Computed values

| compound | space group | system | functional | remark | net spin on all the F atoms [electrons] | net spin on all the Hf atoms [electrons] | net spin on all the O atoms [electrons] |
|---|---|---|---|---|---|---|---|
| HfO2 | Pca21 | F on O's site next to F on O's site, charge +1, spin 1/2, on the O site with 3 Hf at a mean 2.10 Å and the O site with 3 Hf at a mean 2.10 Å, about C1 symmetry | HSE06 | this charge is never the stable one; the electron may be partly the host's own | 0.08 | 0.62 | 0.30 |